Simulation summary

Compound; Symmetry; System; Method; Result
Ge: germanium with 2 C added and 3 Ge removed, structure 9fa0d1; -; -; our DFT code (PBEsol); E − E_initial -0.18 eV
ThNH; R3̄m, #166; -; r2SCAN+rVV10; V/N 15 Å^3/atom
RhCu₇; Fm3̄m, #225; -; DFT (r2SCAN); V/N 12 Å^3/atom
Tl₂AlF₅; P4/mmm, #123; -; hybrid DFT (HSE06); calculated band gap Eg 4.8 eV
CeAsH; P63/mmc; (10-11) surface; r2SCAN+rVV10; specific surface energy 1.3 J m-2
Ru₂Si; Pnma, #62; -; DFT (r2SCAN); calculated band gap Eg 0.0 eV
Ta₅Si₃As; P1̄, #2; (100) facet; r2SCAN+rVV10; specific surface energy 1.5 J m-2
PrNiH₃; Cmcm, #63; (010) facet, spin-restricted; DFT (r2SCAN); specific surface energy 0.8 J m-2
ReB2-type tungsten diboride; -; (101̄0) facet; RPBE; "RPBE ΔE_ads(*N) -1.31 eV; RPBE ΔE_ads(*O) -1.75 eV; difference in energy of adsorption (N minus O) at the GGA-RPBE level 0.44 eV"
CN|Si1Ge1|H with 6×10¹² electrons per cm²; -; -; VASP (PBE, rigid bands); "bandgap Stark shift -32 meV; gate bias -2.42 V; capacitance-equivalent SiO₂ thickness 1.81 nm"
Rh₂CuGe; Fm3̄m, #225; H interstitial (Hᵢ); DFT (r2SCAN); "binding energy of an extra hydrogen atom to the host lattice -0.91 eV; volume change on inserting one H atom 4.3 Å^3; net spin moment change of the simulation cell after inserting one hydrogen atom 0.00 μ_B"
Sn₂TeO₇; C222₁, #20; -; an optimally tuned hybrid (PBE-based, with a spin-orbit correction); calculated energy difference ΔEg between the smallest direct and fundamental band gaps using the optimally tuned (OT) hybrid 0.22 eV